Simulation summary

## Ca3Cu3AsPSb (P-62c)
r²SCAN50 results
remark: doubtful: it includes the strain energy of another functional's geometry
enthalpy of mixing ΔH_mix from the P-62m end members Ca3Cu3As2Sb and Ca3Cu3P2Sb: 1.256 meV per atom